First-principles data

| Formula | Functional | Remark | Result |
|---|---|---|---|
| splitting of chemisorbed CH2NH into adsorbed CH2N and a hydrogen adatom on Al-terminated θ-CuAl2(001) | optB88-vdW//rev-vdW-DF2 | not checked against measurements | reaction energy (each species adsorbed separately) 0.45 eV |
| the reaction SiHCl2* → SiCl2* + H* on Ru/Si-terminated CsCl-type RuSi(110) | r2SCAN+rVV10//rev-vdW-DF2 | the same calculation in rev-vdW-DF2 missed its lab check | activation barrier from the adsorbed reactant 0.55 eV |